PBEsol gives trigonal Np2TaRh9 (space group P-3m1) an energy of mixing from NpRh3 and TaRh3 in the Pm-3m structure of 12.71 meV/atom, a Poisson's ratio (Hill average) of 0.316, a longitudinal speed of sound in a polycrystal of 5.173 km/s, a transverse speed of sound in a polycrystal of 2.685 km/s and an elastic Debye temperature of 362.4 K.